We ran PBEsol + non-self-consistent spin-orbit coupling on rescaled r2SCAN geometries on a free-standing (11-20) slab, 0.65 nm thick, of Mo1 P1 (P-6m2) (4 layers of atoms, upper face decorated with ordered oxygen adatoms (5.6 nm⁻²), J ∥ [1-100], T = 300 K) (remark: not checked against measurements; a lower magnetic state may have been missed; functionals differ widely on its moments) and found that its ballistic conductance normalised to width is 1.76 G₀/nm, its ballistic conductance normalised to cross-sectional area is 0.212 ×10¹⁵ S/m², its ballistic G/A as a fraction of the bulk value is 0.342, its conductivity normalised by its bulk value at the same constant τ is 0.0915 and its fraction of the adsorbate-free film's ballistic conductance along the same lattice direction is 0.558. We ran PBEsol on rescaled r2SCAN geometries on a free-standing (001) slab, 1.28 nm thick, of Rh1 Si1 (Pnma) (16-atomic-layer slab, both surfaces Si-terminated, unrelaxed spacing of 0.93 Å to the subsurface Rh layer, T = 300 K, transport along [100]) (remark: not checked against measurements) and found that its ballistic conductance per unit width at E − EF = -0.2 eV is 2.83 G₀/nm, its ballistic conductance per unit width at E − EF = -0.1 eV is 2.71 G₀/nm, its ballistic conductance per unit width at E − EF = +0.1 eV is 3.54 G₀/nm and its ballistic conductance per unit width at E − EF = +0.2 eV is 3.87 G₀/nm. We ran PBEsol on rescaled r2SCAN geometries on a free-standing (001) slab, 0.57 nm thick, of P1 Ta1 (I4_1md) (thickness: 4 atomic layers, termination: asymmetric (Ta on top), top-side adsorbate: ordered O at 9 atoms/nm², temperature: 300 K, transport axis: in-plane <100> with the higher conductance) (remark: not checked against measurements) and found that its ballistic conductance normalised to width is 4.22 G₀/nm, its ballistic conductance normalised to cross-sectional area is 0.577 ×10¹⁵ S/m², its ballistic G/A as a fraction of the bulk value is 11.3 and its conductivity normalised by its bulk value at the same constant τ is 12.1. We ran RPBE on rescaled r2SCAN geometries on a free-standing 5.12 nm thick (111) film of Ir (Fm-3m) (23 atomic layers, 300 K, current along [10-1]) (remark: not checked against measurements) and found that its ballistic conductance normalised to width is 114 G₀/nm, its ballistic conductance normalised to cross-sectional area is 1.71 ×10¹⁵ S/m², its ballistic G/A as a fraction of the bulk value is 0.858 and its conductivity normalised by its bulk value at the same constant τ is 0.747. When a free-standing 1.3 nm thick (110) film of Al3Sc (Pm-3m) (9 atomic layers, both faces Al-terminated, with 4.2 F atoms/nm² adsorbed in an ordered layer on the top face, 300 K, current along [001]) is calculated with r2SCAN (remark: not checked against measurements), the ballistic conductance normalised to width is 9.44 G₀/nm, the ballistic conductance normalised to cross-sectional area is 0.563 ×10¹⁵ S/m², the ballistic G/A as a fraction of the bulk value is 0.969, the conductivity normalised by its bulk value at the same constant τ is 0.674 and the fraction of the adsorbate-free film's ballistic conductance along the same lattice direction is 0.912. When a free-standing (001) slab, 2.98 nm thick, of Si2 Ti1 (Fddd) (a shortest and c longest, 14 atomic planes, 5.1 ordered H adatoms per nm² on the top side, I ∥ [1-10] at 300 K) is calculated with PBEsol on rescaled r2SCAN geometries (remark: not checked against measurements), the ballistic conductance normalised to width is 17.4 G₀/nm, the ballistic conductance normalised to cross-sectional area is 0.455 ×10¹⁵ S/m², the ballistic G/A as a fraction of the bulk value is 0.728, the conductivity normalised by its bulk value at the same constant τ is 0.535 and the fraction of the adsorbate-free film's ballistic conductance along the same lattice direction is 0.965. When a free-standing (112) slab, 0.2 nm thick, of Pt2 Si1 (I4/mmm) (1 atom thick, at 300 K, current in the [1-10] direction) is calculated with PBEsol + non-self-consistent spin-orbit coupling on rescaled r2SCAN geometries (remark: not checked against measurements), the ballistic conductance per unit width at E − EF = -0.2 eV is 4.74 G₀/nm, the ballistic conductance per unit width at E − EF = -0.1 eV is 4.80 G₀/nm, the ballistic conductance per unit width at E − EF = +0.1 eV is 2.98 G₀/nm and the ballistic conductance per unit width at E − EF = +0.2 eV is 3.03 G₀/nm. When a free-standing 2.14 nm thick (001) film of Ru2Al3 (I4/mmm) (15 atomic layers, both faces Al-terminated and cut 1.26 Å above the next Ru layer, 300 K, current along [110]) is calculated with RPBE on rescaled r2SCAN geometries (remark: not checked against measurements), the ballistic conductance normalised to width is 13.4 G₀/nm, the ballistic conductance normalised to cross-sectional area is 0.480 ×10¹⁵ S/m², the ballistic G/A as a fraction of the bulk value is 0.958 and the conductivity normalised by its bulk value at the same constant τ is 1.04. When a free-standing (11-20) slab, 0.64 nm thick, of Al3 Ir1 (P6_3/mmc) (number of atomic layers: 3, T: 300 K, transport axis: [1-100]) is calculated with PBEsol + non-self-consistent spin-orbit coupling on rescaled r2SCAN geometries (remark: not checked against measurements), the ballistic conductance per unit width at E − EF = -0.2 eV is 3.20 G₀/nm, the ballistic conductance per unit width at E − EF = -0.1 eV is 3.77 G₀/nm, the ballistic conductance per unit width at E − EF = +0.1 eV is 3.76 G₀/nm and the ballistic conductance per unit width at E − EF = +0.2 eV is 3.41 G₀/nm. When a free-standing (001) slab, 0.55 nm thick, of Si2 Zr1 (Cmcm) (number of atomic layers: 3, T: 300 K, transport axis: [1-10]) is calculated with RPBE on rescaled r2SCAN geometries (remark: not checked against measurements), the ballistic conductance normalised to width is 3.52 G₀/nm, the ballistic conductance normalised to cross-sectional area is 0.493 ×10¹⁵ S/m², the ballistic G/A as a fraction of the bulk value is 2.13 and the conductivity normalised by its bulk value at the same constant τ is 2.56. When a free-standing 3.12 nm thick (001) film of WSi2 (I4/mmm) (24 atomic layers, both faces Si-terminated and cut 1.29 Å above the next W layer, 300 K, current along [110]) is calculated with r2SCAN (remark: not checked against measurements), the ballistic conductance normalised to width is 7.92 G₀/nm, the ballistic conductance normalised to cross-sectional area is 0.197 ×10¹⁵ S/m², the ballistic G/A as a fraction of the bulk value is 1.50 and the conductivity normalised by its bulk value at the same constant τ is 1.26. When a free-standing (0001) slab, 1.16 nm thick, of Ti (P6_3/mmc) (number of atomic layers: 5, T: 300 K, transport axis: [1-100]) is calculated with RPBE on rescaled r2SCAN geometries (remark: not checked against measurements; functionals differ widely on its moments), the ballistic conductance normalised to width is 8.42 G₀/nm, the ballistic conductance normalised to cross-sectional area is 0.557 ×10¹⁵ S/m², the ballistic G/A as a fraction of the bulk value is 0.926, the conductivity normalised by its bulk value at the same constant τ is 0.748 and the relative contribution of the higher-conductance spin channel to the ballistic conductance is 50 %. We ran PBEsol on rescaled r2SCAN geometries on a free-standing 1.07 nm thick (111) film of ScAl (Pm-3m) (11 atomic layers, both faces Al-terminated, 300 K, current along [10-1]) (remark: not checked against measurements) and found that its ballistic conductance normalised to width is 4.85 G₀/nm, its ballistic conductance normalised to cross-sectional area is 0.353 ×10¹⁵ S/m², its ballistic G/A as a fraction of the bulk value is 0.926 and its conductivity normalised by its bulk value at the same constant τ is 0.550. When a free-standing (111) slab, 1.19 nm thick, of Au (Fm-3m) (5 layers of atoms, upper face decorated with ordered fluorine adatoms (6.8 nm⁻²), J ∥ [10-1], T = 300 K) is calculated with r2SCAN (remark: not checked against measurements), the ballistic conductance per unit width at E − EF = -0.2 eV is 9.40 G₀/nm, the ballistic conductance per unit width at E − EF = -0.1 eV is 9.69 G₀/nm, the ballistic conductance per unit width at E − EF = +0.1 eV is 10.3 G₀/nm and the ballistic conductance per unit width at E − EF = +0.2 eV is 10.1 G₀/nm. When a free-standing 0.42 nm thick (111) film of OsSi (Pm-3m) (5 atomic layers, both faces Si-terminated, 300 K, current along [1-21]) is calculated with r2SCAN (remark: not checked against measurements), the ballistic conductance normalised to width is 4.92 G₀/nm, the ballistic conductance normalised to cross-sectional area is 0.899 ×10¹⁵ S/m², the ballistic G/A as a fraction of the bulk value is 1.94 and the conductivity normalised by its bulk value at the same constant τ is 1.05. When a free-standing (100) slab, 0.73 nm thick, of Al1 Pt1 (P2_13) (6 atomic layers, Al/Pt termination on both surfaces, each cut 0.92 Å above the next Al/Pt layer, ordered Cl adlayer on the top surface at 4.2 atoms/nm², T = 300 K, transport along the lower-conductance in-plane <100> direction) is calculated with PBEsol + non-self-consistent spin-orbit coupling on rescaled r2SCAN geometries (remark: not checked against measurements), the ballistic conductance normalised to width is 3.15 G₀/nm, the ballistic conductance normalised to cross-sectional area is 0.334 ×10¹⁵ S/m², the ballistic G/A as a fraction of the bulk value is 1.69, the conductivity normalised by its bulk value at the same constant τ is 1.68 and the fraction of the adsorbate-free film's ballistic conductance along the same lattice direction is 0.747.